First-principles data

With PBEsol on r²SCAN+rVV10 geometries, we obtain for the short-circuited Ru(0001)/Pca2_1-Hf₀.₅Zr₀.₅O₂(111)/Ru(0001) heterostructure (6 cation planes thick, ordered alloy, hcp Ru strained to fit the film, abrupt single-domain model, polarization counted from cubic fluorite, with 1/2 O added for each outermost cation at its top interface) (remark: not checked against measurements; such voltages were far off in lab checks, mostly with the wrong sign) a V_built-in (top-electrode minus bottom-electrode electron barrier, zero electric displacement) of 0.33 V.
With PBEsol on r²SCAN+rVV10 geometries, we obtain for the short-circuited Mo(110)/Pca2_1-Hf₀.₅Zr₀.₅O₂(001)/Mo(110) heterostructure (8 cation planes thick, ordered alloy, bcc Mo strained to fit the film, abrupt single-domain model, polarization counted from cubic fluorite, with 1/2 O removed and 1/2 F added for each outermost cation at its top interface) (remark: not checked against measurements; such voltages were far off in lab checks, mostly with the wrong sign) a V_built-in (top-electrode minus bottom-electrode electron barrier, zero electric displacement) of -0.01 V.
With r²SCAN+rVV10, we obtain for a shorted capacitor of polar (Pca21) Hf0.5Zr0.5O2 (001) between W(110) electrodes (8 cation planes thick, ordered alloy, bcc W strained to fit the film, abrupt single-domain model, polarization counted from cubic fluorite, with La in place of all the outermost cations and 1/2 O removed for each outermost cation at its top interface) (remark: not checked against measurements; such voltages were far off in lab checks, mostly with the wrong sign) a V_built-in (top-electrode minus bottom-electrode electron barrier, zero electric displacement) of 0.20 V.